| Crystal | Space group | Case | Functional | Remark | Work function φ [eV] | experiment |
|---|---|---|---|---|---|---|
| Cd1 Ti1 | P4/nmm, tetragonal | (1 0 0) surface, 10.0 Å slab | PW91 | - | 3.65 | - |
| bcc molybdenum | - | (0 0 1) surface, 9.5 Å slab | DFT-PBE | - | 3.83 | work function = 4.4 eV (single crystal, (001) face) |
| Cu | - | (001) film, about 7 Å thick | DFT-PBEsol | - | 4.60 | - |
| 1T-chromium ditelluride | - | sheet, 4L | rev-vdW-DF2 | - | 5.29 | - |
| hexagonal close-packed titanium | - | (0001) surface, 11.6 Å slab | DFT (r2SCAN) | - | 4.61 | work function = 4.45 eV (hcp, (0001) face) |
| Al1 N2 Ti1 | P3m1, trigonal | (11-20) surface, 9.5 Å slab | DFT-PBEsol | - | 3.23 | - |
| Ni7 Ru1 Si4 | C2/m, monoclinic | (1 0 0) surface, 5.1 Å slab | DFT-PBE | - | 4.33 | - |
| monoclinic CoGe | C2/m | (010) surface, 9.3 Å film | DFT-PBEsol | - | 4.91 | - |
| Ga4 Li2 Pt1 Rh1 | R-3m, rhombohedral | (10-10) surface, 6.3 Å slab | AM05 | - | 3.89 | - |
| copper chromium diselenide (CuCrSe2) | R3m, rhombohedral | (11-20) surface, 5.5 Å slab | DFT-PBE | - | 4.76 | - |
| elemental ruthenium (Ru) | - | (0001) film, thickness ~9 Å, Pd replacing the outermost Ru atoms | DFT (r2SCAN) | - | 5.06 | - |
| Nb1 S8 Sn2 W1 | Cm, monoclinic | sheet, 2L | optB86b-vdW | doubtful | 5.83 | - |
| beta-ruthenium tetraphosphide | P-1, triclinic | (0 0 1) surface, 4.6 Å slab | DFT (LDA) | doubtful | 5.13 | - |
| gamma-phosphorus(V) nitride | Imm2, orthorhombic | (1 0 0) surface, 5.2 Å slab | DFT-PBEsol | - | 6.17 | - |
| AgPb | Pm-3m | (110) surface, 15.5 Å film | DFT-PBE | - | 3.97 | - |
| CoPtSi4 | P4/mmm | (101) surface, 12.8 Å film | DFT-PBEsol | - | 4.88 | - |